First-principles data

Q: What does PBEsol give for GeNi2Si [Pmm2] (uniaxial strain ∥ [100]: +3%, transverse dimensions constant)?
A: The density of electronic states g(E) within roughly 0.4 eV on either side of the Fermi level is 0.302 states/eV per atom, the energy difference ΔE with respect to the unstrained lattice is 5.826 meV atom⁻¹ and the applied uniaxial stress (σ > 0 for tension) is 5.008 GPa.